crystal, space group, system, functional, out-of-plane strain normal to (0001) [%]
rhenium(VI) chloride (ReCl6), "P-31m, #162", ε_biax = +1% in the (0001) plane, r2SCAN+rVV10, -0.231
Hf1 Pd1 Sb1, "P-62m, #189", ε_biax = -0.5% in the (0001) plane, DFT (r2SCAN), 0.653
Au1 Bi1 In2 Sn1, "P3m1, #156", ε_biax = +1.5% in the (0001) plane, DFT (r2SCAN), -1.747
silicon(IV) selenide (SiSe2), "P-3m1, #164", ε_biax = +2.25% in the (0001) plane, HSE06+D3, -1.025
C2GeSi, R3m, -1% biaxial strain in the (0001) plane, r2SCAN+rVV10, 0.135
Hf1 Se4 Ta1, "P-3m1, #164", ε_biax = +1.5% in the (0001) plane, r2SCAN+D3(BJ), -0.673
Gd1 H1 O1, "R-3m, #166", ε_biax = +3% in the (0001) plane, DFT (PBEsol), -2.050
Ta3ReS8, P-6m2, +4.5% biaxial strain in the (0001) plane, r2SCAN+D3(BJ), -0.976